(NOF2)(BF4) [Cm] was studied in the Bethe-Salpeter equation for an X-ray absorption spectrum (on r2SCAN's bands), where its BSE absorption cross-section at the first N K-edge peak equals 6.925 Mb.

Within r2SCAN+rVV10, I4NaO12Y [Cc, monoclinic] is found to have a static εr of 11.6.